Al4CuPtSr2 [Amm2] by r²SCAN -> formation energy per atom -0.60 eV/atom
Ag2F6NiSr [P21/c] by r2SCAN+U -> formation energy per atom -2.38 eV/atom
C10H17Cl5ORuS2 [P-1] by r2SCAN+rVV10 -> formation energy per atom -0.31 eV/atom
H6Na2Ni [Fm-3m] by r²SCAN -> formation energy per atom -0.25 eV/atom
Ni5Pt2V2 [P-1] by r²SCAN -> formation energy per atom -0.24 eV/atom
AlAu2 [Pnnm] by r²SCAN -> formation energy per atom -0.32 eV/atom; vs measured: AlAu2 (γ): formation enthalpy -104.7 kJ/mol, or -0.3617 eV/atom
CaRh4Sb3Sr2 [P-4m2] by r²SCAN -> formation energy per atom -0.78 eV/atom
NiSn2Zr6 [P-62m] by r²SCAN -> formation energy per atom -0.48 eV/atom
C20H16F8I4O4 [P-1] by r2SCAN+rVV10 -> formation energy per atom -0.40 eV/atom
AgBr3Fr4 [Cmmm] by r2SCAN+rVV10 -> formation energy per atom -1.38 eV/atom
MgNi2Sn2 [Pmmn] by r²SCAN -> formation energy per atom -0.24 eV/atom
AgBaLaO3 [P21/m] by r²SCAN -> formation energy per atom -2.51 eV/atom
InAlCr2O6 [R3] by r2SCAN+U -> formation energy per atom -2.47 eV/atom
O6Sc2U [P42/mnm] by r²SCAN -> formation energy per atom -3.62 eV/atom
F8K3NiTl3 [R-3m] by r2SCAN+U -> formation energy per atom -2.37 eV/atom
C10H9O3N2Cl·H2O [P1] by r2SCAN+rVV10 -> formation energy per atom -0.35 eV/atom